DFT results

The (11-20) surface plane of FrCrSe2 [R-3m] (d_slab = 3.9 Å) was studied in GGA-PBEsol, where its E_surf equals 0.22 J/m2.
Within DFT-LDA, the (100) surface of Au5Cu4Ga2 [C2/m] (4.3 Å film) (remark: doubtful: it includes the strain energy of another functional's geometry) is found to have an E_surf of 1.84 J/m2.
Within GGA-PBEsol, the (11-20) surface plane of O3-NaCoO2 (d_slab = 4.3 Å) (remark: doubtful) is found to have an E_surf of 1.44 J/m2.
Within HSE, the (100) surface plane of InAl4Sb5 [I-4m2] (d_slab = 4.4 Å) is found to have an E_surf of 0.48 J/m2.
Within HSE, the (110) surface plane of MgTi2Nb [P4/mmm] (d_slab = 11.7 Å) (remark: doubtful: it includes the strain energy of another functional's geometry) is found to have an E_surf of 1.82 J/m2.
The (010) surface plane of MgCd2SSe2 [Imm2] (d_slab = 12.6 Å) was studied in HSE, where its E_surf equals 0.33 J/m2.
The (001) surface plane of Hf4S [P2/c] (d_slab = 8.6 Å) was studied in r²SCAN, where its E_surf equals 2.19 J/m2.
Within PET-OMAD-S (machine-learned potential), the (001) surface of Rh2Zn [I4/mmm] (5.5 Å film) is found to have an E_surf of 2.84 J/m2.
Within HSE, the (11-20) surface plane of Ti3AgTe6 [R-3] (d_slab = 9.8 Å) (remark: doubtful: it includes the strain energy of another functional's geometry) is found to have an E_surf of 0.33 J/m2.
The (001) surface plane of TiAl8 [I4/mmm] (d_slab = 5.8 Å) was studied in GGA-PBEsol, where its E_surf equals 1.36 J/m2.
The (100) surface plane of Ti6RhCu [I4/mmm] (d_slab = 10.6 Å) was studied in HSE (remark: doubtful: it includes the strain energy of another functional's geometry), where its E_surf equals 1.97 J/m2.
The (100) surface plane of IrPdGe [P4/nmm] (d_slab = 5.8 Å) was studied in GGA-PBEsol, where its E_surf equals 1.67 J/m2.